Compound; Space group; System; Method; Calculated bandgap [eV]; measured
AsAuCa; No. 187; +2.4% uniaxial strain along [1-100]; DFT (PBEsol); 0.00; -
O6Si2Ti; No. 5; -; HSE06 hybrid DFT; 6.04; -
AlCuNb; No. 74; -; HSE12s; 0.00; -
Cl3CsTa; No. 194; -; HSE06 hybrid DFT; 0.00; -
CsCl-type PbTe; -; -; DFT (PBEsol); 0.00; PbTe (face-centred cubic): band gap = 0.29 eV
C2H4FNS; P-1; at 1 GPa; CAM-B3LYP; 7.02; -
BaGeO6Os; No. 149; +2.4% shear strain between [1-100] and [11-20]; HSE06 hybrid DFT; 1.49; -
In2SSeTe; Pm; -; HSE06+D3(BJ); 0.97; -
C5H10N2O7P2; P-1; -; rVV10; 4.49; -
Au2CoInPd; No. 156; +2% uniaxial strain along [0001], other dimensions held; DFT (PBEsol); 0.00; -
MoW2Se3Te3; P3m1; at 1 GPa; optB88-vdW; 0.00; -
Pb4SSeTe2; No. 69; -; HLE16; 1.29; -